{"formula": "α-cristobalite SiO2(101) with 4.9 Q3 silanols (single Si-OH) per nm²", "case": "reaction O-MoCl4* + iPrOH → O-MoCl3(OiPr)* + HCl (co-reactant's ligand exchange; following O-H* + MoCl5 → O-MoCl4* + HCl; the grafted Mo is bonded to one O of the surface), in-plane supercell area 1.63 nm²", "xc": "RPBE//r2SCAN+rVV10", "remark": "r2SCAN+rVV10 missed its lab check on barriers", "ΔE‡ (from the adsorbed state) [eV]": 0.85, "saddle-point energy relative to the separated reactants [eV]": 0.83, "reverse activation barrier measured from the adsorbed final state [eV]": 0.07, "overall reaction barrier, maximum energy rise from any state to a subsequent state, including product desorption [eV]": 0.85}
{"formula": "(0001) surface of β-Si3N4 covered with NH2 (6.0 nm⁻²) and NH (6.0 nm⁻²)", "case": "reaction N-SiH2I* + H → N-SiH2* + HI (ligand's removal by a hydrogen atom; following N-H* + SiH2I2 → N-SiH2I* + HI; the grafted Si is bonded to one NH of the surface), A_cell = 1.50 nm²", "xc": "HSE06-D3(BJ)//r2SCAN+rVV10", "remark": "not checked against measurements; the saddle may be that of another motion", "intrinsic activation energy (adsorbed state to transition state) [eV]": 0.15, "relative energy of the TS (separated reactants = 0) [eV]": 0.09, "E(TS) − E(adsorbed products) [eV]": 0.04, "effective barrier with desorption included (largest climb from any state to a later one along the reaction path) [eV]": 0.47}